Simulation summary

Crystal	Symmetry	System	Theory	Result
SnTi4N2O	P-6m2	neutral N self-interstitial (N_i), 32-site supercell	r2SCAN	average DOS within approximately ±0.4 eV of the Fermi level 0.464 states/eV per atom
Zn4NiRh3	P4/mmm	-	PBEsol	average DOS within approximately ±0.4 eV of the Fermi level 0.688 states/eV per atom; isotropic shear modulus μ (Hill approximation) 80.77 GPa; VRH-averaged elastic modulus E 212.6 GPa; C11 250.6 GPa; C12 164.0 GPa; C13 161.8 GPa
Al8Fe4Hf	I4/mmm	Ga substitutional on Al (Ga_Al) (12-fold site), sublattice concentration 1/32	r2SCAN	average DOS within approximately ±0.4 eV of the Fermi level 0.439 states/eV per atom; spin polarization ratio near the Fermi energy -23.59 %; cell spin magnetic moment 25.45 μ_B; largest on-site spin moment 1.925 μ_B
Zr6HfSc	Amm2	Nb substitutional on Hf (Nb_Hf), sublattice concentration 1/4	HSE06	average DOS within approximately ±0.4 eV of the Fermi level 0.609 states/eV per atom
SrPd2Al	P63/mmc	neutral Pd-on-Al antisite, 32-atom cell	HSE06	average DOS within approximately ±0.4 eV of the Fermi level 0.326 states/eV per atom
GaNiPt2	P4/mmm	neutral vacant Pt site (Va_Pt), 32-site supercell	LDA	average DOS within approximately ±0.4 eV of the Fermi level 0.903 states/eV per atom
Rh2BaSi2	P21/c	-	BEEF-vdW	average DOS within approximately ±0.4 eV of the Fermi level 0.340 states/eV per atom
La2Pd3AgP4	C222	-	HSE06	average DOS within approximately ±0.4 eV of the Fermi level 0.260 states/eV per atom